At the transition-state theory on rev-vdW-DF2//r2SCAN+rVV10 level, the reaction Hf(NMe2)4 → C8H23HfN4* + H* (by C-H scission; Hf(NMe2)4 = tetrakis(dimethylamido)hafnium) at a full inhibitor layer of butanal (bound by butanal → C4H7O* + ½ H2; 5.4 per nm²) on bare Pt(111) (1.67 nm² cell, gas at 10 Pa) (remark: not checked against measurements; an unconfirmed saddle; the inhibitors move aside, over an unknown barrier; the reference layer relaxed to a lower form; with estimated vibrations) shows an Arrhenius parameter E_a for the rate constant from the adsorbed state at 250 °C of 1.80 eV, a log k (base 10, k in s⁻¹) for the surface reaction from the adsorbed state at 250 °C of -8.1 and a log10 of the reaction probability per surface collision at 250 °C of -23.2.

At the transition-state theory on rev-vdW-DF2//r2SCAN+rVV10 level, the reaction Ta(NtBu)(NMe2)3 → C10H26N4Ta* + H* (by C-H scission; Ta(NtBu)(NMe2)3 = (tert-butylimido)tris(dimethylamido)tantalum) at a full inhibitor layer of butanethiol (bound by BuSH → C4H9S* + ½ H2; 6.1 per nm²), less one molecule per cell, on bare tungsten(110) (1.48 nm² cell, gas at 10 Pa) (remark: not checked against measurements; from a constrained structure, not a true saddle; the reference layer relaxed to a lower form; with estimated vibrations) shows an Arrhenius parameter E_a for the rate constant from the adsorbed state at 250 °C of 3.09 eV, a log k (base 10, k in s⁻¹) for the surface reaction from the adsorbed state at 250 °C of -20.7 and a log10 of the reaction probability per surface collision at 250 °C of -35.5.

At the transition-state theory on HSE06-D3(BJ)//r2SCAN+rVV10 level, the reaction O-H* + Ru(tmm)(CO)3 → O-Ru(CO)3(tmm·H)* (Ru(tmm)(CO)3 = tricarbonyl(trimethylenemethane)ruthenium) at a full inhibitor layer of 3-hexyne (bound by hexyne + H* → C6H11*; 2.8 per nm²) on wurtzite CoO(0001) with 5.7 bridging OH per nm² (a model of cobalt's native oxide) (1.40 nm² cell, gas at 10 Pa) (remark: not checked against measurements; from a constrained structure, not a true saddle; with estimated vibrations) shows an Arrhenius parameter E_a for the rate constant from the adsorbed state at 250 °C of 3.72 eV, a log k (base 10, k in s⁻¹) for the surface reaction from the adsorbed state at 250 °C of -22.9 and a log10 of the reaction probability per surface collision at 250 °C of -38.0.

According to transition-state theory on rev-vdW-DF2//r2SCAN+rVV10, the reaction Ru(dmbd)(CO)3 → Ru(dmbd)(CO)2* + CO (Ru(dmbd)(CO)3 = tricarbonyl(2,3-dimethylbutadiene)ruthenium) on amorphous Al2O3 with 7.2 F per nm² (1.11 nm² cell, gas at 10 Pa) (remark: this method missed its lab check on sticking probabilities; one patch of a glass that a learned potential made; the slab has a lower form) has an Arrhenius parameter E_a for the rate constant from the adsorbed state at 250 °C of 1.52 eV, a log k (base 10, k in s⁻¹) for the surface reaction from the adsorbed state at 250 °C of -0.9, a log10 of the reverse rate constant in s⁻¹ at 250 °C of 10.8 and a log10 of the reaction probability per surface collision at 250 °C of -10.3.

According to transition-state theory on HSE06-D3(BJ)//r2SCAN+rVV10, the reaction Ru(EtCp)2 → C14H17Ru* + H* (by C-H scission; Ru(EtCp)2 = bis(ethylcyclopentadienyl)ruthenium) at a full inhibitor layer of acetic acid (bound by AcOH + OH* → C2H3O2* + H2O; 4.1 per nm²) on amorphous MoO3 with an OH density of 4.1 nm⁻², as a model of native Mo oxide (1.46 nm² cell, gas at 10 Pa) (remark: not checked against measurements; a structure isn't fully relaxed; its electronic state is in doubt; one patch of a glass that a learned potential made; other bonds change too; the reference layer relaxed to a lower form; with estimated vibrations) has an Arrhenius parameter E_a for the rate constant from the adsorbed state at 250 °C of 0.43 eV and a log k (base 10, k in s⁻¹) for the surface reaction from the adsorbed state at 250 °C of 8.2.

At the transition-state theory on HSE06-D3(BJ)//r2SCAN+rVV10 level, the reaction O-H* + HfCl4 → O-HfCl3* + HCl at a full inhibitor layer of aniline (bound by aniline + NH2* → C6H6N* + NH3; 3.8 per nm²), less one molecule per cell, on aminated monoclinic HfO2(001) with 3.8 × 10¹⁴ cm⁻² bridging NH2 and 3.8 × 10¹⁴ cm⁻² bridging OH (1.06 nm² cell, gas at 10 Pa) (remark: not checked against measurements; from a constrained structure, not a true saddle; the products lie above the transition state; the slab has a lower form; with estimated vibrations) shows an Arrhenius parameter E_a for the rate constant from the adsorbed state at 250 °C of 1.15 eV, a log k (base 10, k in s⁻¹) for the surface reaction from the adsorbed state at 250 °C of 2.5 and a log10 of the reaction probability per surface collision at 250 °C of 0.0.

At the transition-state theory on r2SCAN+rVV10 level, the reaction Hf(NMe2)4 → C8H23HfN4* + H* (by C-H scission; Hf(NMe2)4 = tetrakis(dimethylamido)hafnium) at a full inhibitor layer of diethyl disulfide (bound by Et2S2 → 2 C2H5S*; 2.5 per nm²) on bare Ru(0001) (1.57 nm² cell, gas at 10 Pa) (remark: not checked against measurements; the inhibitors move aside, over an unknown barrier; with estimated vibrations) shows an Arrhenius parameter E_a for the rate constant from the adsorbed state at 250 °C of 1.00 eV, a log10(A / s⁻¹) for the reaction from the adsorbed state at 250 °C of 8.6, a log k (base 10, k in s⁻¹) for the surface reaction from the adsorbed state at 250 °C of -1.1, a log10 of the reverse rate constant in s⁻¹ at 250 °C of 10.2 and a log10 of the reaction probability per surface collision at 250 °C of -14.6.

According to transition-state theory on r2SCAN+rVV10, the reaction [C6H6N]* + MoOCl4 → Cl* + [C6H6N]MoOCl3 at a full inhibitor layer of aniline (bound by aniline → C6H6N* + ½ H2; 4.5 per nm²) on clean TiN (100) facet (1.78 nm² cell, gas at 10 Pa) (remark: not checked against measurements; each molecule is taken to wait as the bound ion; from a constrained structure, not a true saddle; its electronic state is in doubt; other bonds change too; the adsorbed precursor is ionized, so this holds only at about one per cell; the top may be a constrained point on the way into the layer; with estimated vibrations) has an Arrhenius parameter E_a for the rate constant from the adsorbed state at 400 °C of 1.02 eV, a log10(A / s⁻¹) for the reaction from the adsorbed state at 400 °C of 12.2 and a log k (base 10, k in s⁻¹) for the surface reaction from the adsorbed state at 400 °C of 4.5.

According to transition-state theory on r2SCAN+rVV10, the reaction Hf(NEtMe)4 → HfC9H24N3* + C3H8N* (Hf(NEtMe)4 = tetrakis(ethylmethylamido)hafnium) on NiSi(010) without adsorbates, in the Pnma convention that takes b as the shortest axis (2.26 nm² cell, gas at 10 Pa) (remark: this method missed its lab check on sticking probabilities; the slab has a lower form) has an Arrhenius parameter E_a for the rate constant from the adsorbed state at 250 °C of 0.28 eV, a log10(A / s⁻¹) for the reaction from the adsorbed state at 250 °C of 13.2, a log k (base 10, k in s⁻¹) for the surface reaction from the adsorbed state at 250 °C of 10.5, a log10 of the reverse rate constant in s⁻¹ at 250 °C of 5.2 and a log10 of the reaction probability per surface collision at 250 °C of 0.0.

According to transition-state theory on r2SCAN+rVV10, the reaction Ru(tmm)(CO)3 → Ru(tmm)(CO)2* + CO* (Ru(tmm)(CO)3 = tricarbonyl(trimethylenemethane)ruthenium) at a full inhibitor layer of butanethiol (bound by BuSH → C4H9S* + ½ H2; 5.9 per nm²), less one molecule per cell, on bare copper(100) (1.01 nm² cell, gas at 10 Pa) (remark: not checked against measurements; the reference layer relaxed to a lower form; with estimated vibrations) has an Arrhenius parameter E_a for the rate constant from the adsorbed state at 250 °C of 1.78 eV, a log10(A / s⁻¹) for the reaction from the adsorbed state at 250 °C of 12.8, a log k (base 10, k in s⁻¹) for the surface reaction from the adsorbed state at 250 °C of -4.3 and a log10 of the forward turnover frequency in s⁻¹ at 250 °C, neglecting the reverse reaction of -14.6.

According to transition-state theory on optB88-vdW//r2SCAN+rVV10, the reaction RuH(chd)(CO)2* + H2 → RuH(chd)(CO)(H2)* + CO on Si(100)-(2×1), with one H on each dimer atom, carrying the product of Ru(chd)(CO)3 → Ru(chd)(CO)2* + CO (1.18 nm² cell, gas at 10 Pa) (remark: not checked against measurements; an unconfirmed saddle; other bonds change too; the saddle may be that of another motion; with estimated vibrations) has an Arrhenius parameter E_a for the rate constant from the adsorbed state at 250 °C of 1.81 eV, a log k (base 10, k in s⁻¹) for the surface reaction from the adsorbed state at 250 °C of -7.7, a log10 of the reverse rate constant in s⁻¹ at 250 °C of 10.3 and a log10 of the reaction probability per surface collision at 250 °C of -20.1.

At the transition-state theory on rev-vdW-DF2//r2SCAN+rVV10 level, the reaction Ge-H* + RuO4 → Ge-(RuO4·H)* on Si0.5Ge0.5(100) surface in which each Si–Ge dimer has OH on Si and H on Ge, with the OH alternating between the two sides of the row (1.22 nm² cell, gas at 10 Pa) (remark: this method missed its lab check on sticking probabilities; a lower, reacted state exists; an electron probably moves on adsorption; its electronic state is in doubt; one random arrangement of the alloy) shows an Arrhenius parameter E_a for the rate constant from the adsorbed state at 250 °C of 0.03 eV and a log k (base 10, k in s⁻¹) for the surface reaction from the adsorbed state at 250 °C of 11.7.

At the transition-state theory on r2SCAN+rVV10 level, the reaction C2H3O2* + H2O → AcOH + OH* at a full inhibitor layer of acetic acid (bound by AcOH → C2H3O2* + H*; 3.2 per nm²) on clean C54-TiSi2(001) (1.57 nm² cell, gas at 10 Pa) (remark: this method missed its lab check on layers' densities and losses; includes a rearrangement of the surface; the slab has a lower form) shows an Arrhenius parameter E_a for the rate constant from the adsorbed state at 250 °C of 0.58 eV, a log10(A / s⁻¹) for the reaction from the adsorbed state at 250 °C of 12.5 and a log k (base 10, k in s⁻¹) for the surface reaction from the adsorbed state at 250 °C of 6.9.

At the transition-state theory on optB88-vdW//r2SCAN+rVV10 level, the reaction HfCl4 → HfCl3* + Cl* at a full inhibitor layer of (dimethylamino)trimethylsilane (bound by SiMe3(NMe2) → SiC5H14N* + ½ H2; 2.0 per nm²), less one molecule per cell, on bare tetragonal W2N(001), β-Mo2N-type (1.46 nm² cell, gas at 10 Pa) (remark: not checked against measurements; its electronic state is in doubt; the slab has a lower form; with estimated vibrations) shows an Arrhenius parameter E_a for the rate constant from the adsorbed state at 250 °C of 0.38 eV, a log k (base 10, k in s⁻¹) for the surface reaction from the adsorbed state at 250 °C of 9.4, a log10 of the reverse rate constant in s⁻¹ at 250 °C of 11.6 and a log10 of the forward turnover frequency in s⁻¹ at 250 °C, neglecting the reverse reaction of 4.1.

At the transition-state theory on r2SCAN+rVV10 level, the reaction MoCl5 → MoCl4* + Cl* on bare β-Mo2N(001) (1.44 nm² cell, gas at 10 Pa) (remark: this method missed its lab check on sticking probabilities; r2SCAN+rVV10's magnetism here may be an artefact; the slab has a lower form) shows an Arrhenius parameter E_a for the rate constant from the adsorbed state at 250 °C of 0.30 eV, a log10(A / s⁻¹) for the reaction from the adsorbed state at 250 °C of 12.9, a log k (base 10, k in s⁻¹) for the surface reaction from the adsorbed state at 250 °C of 10.0 and a log10 of the reaction probability per surface collision at 250 °C of 0.0.

According to transition-state theory on r2SCAN+rVV10, the reaction [C4H9S]* + MoCl5 → Cl* + [C4H9S]MoCl4 at a full inhibitor layer of butanethiol (bound by BuSH + OH* → C4H9S* + H2O; 3.8 per nm²), less one molecule per cell, on Ru(0001) surface covered by disordered RuO2 with 3.8 OH/nm² (Ru native-oxide model) (1.57 nm² cell, gas at 10 Pa) (remark: not checked against measurements; from a constrained structure, not a true saddle; one patch of a glass that a learned potential made; the adsorbed precursor is ionized, so this holds only at about one per cell; the reference layer relaxed to a lower form; with estimated vibrations) has an Arrhenius parameter E_a for the rate constant from the adsorbed state at 400 °C of 0.19 eV, a log10(A / s⁻¹) for the reaction from the adsorbed state at 400 °C of 11.0 and a log k (base 10, k in s⁻¹) for the surface reaction from the adsorbed state at 400 °C of 9.6.

According to transition-state theory on rev-vdW-DF2//r2SCAN+rVV10, the reaction Co(CO)3(NO) → Co(CO)2(NO)* + CO at a full inhibitor layer of (dimethylamino)trimethylsilane (bound by SiMe3(NMe2) + H* → SiC3H9* + C2H7N; 2.8 per nm²) on amorphous SiO2 with 4.1 OH per nm² (1.45 nm² cell, gas at 10 Pa) (remark: not checked against measurements; one patch of a glass that a learned potential made; the slab has a lower form; with estimated vibrations) has an Arrhenius parameter E_a for the rate constant from the adsorbed state at 250 °C of 1.61 eV, a log k (base 10, k in s⁻¹) for the surface reaction from the adsorbed state at 250 °C of -2.0, a log10 of the reverse rate constant in s⁻¹ at 250 °C of 11.5 and a log10 of the reaction probability per surface collision at 250 °C of -16.3.

At the transition-state theory on optB88-vdW//r2SCAN+rVV10 level, the reaction N-H* + Ru(EtCp)2 → N-Ru(EtCp)* + EtCpH (Ru(EtCp)2 = bis(ethylcyclopentadienyl)ruthenium) on amorphous Si3N4 surface with 4.3 F atoms and 4.3 NH groups per nm² (1.16 nm² cell, gas at 10 Pa) (remark: r2SCAN+rVV10 missed its lab check on sticking probabilities; crowded by its periodic images; its edge-sharing tetrahedra may be unusually reactive; one patch of a glass that a learned potential made; the slab has a lower form) shows an Arrhenius parameter E_a for the rate constant from the adsorbed state at 250 °C of 2.31 eV, a log k (base 10, k in s⁻¹) for the surface reaction from the adsorbed state at 250 °C of -9.4 and a log10 of the forward turnover frequency in s⁻¹ at 250 °C, neglecting the reverse reaction of -13.3.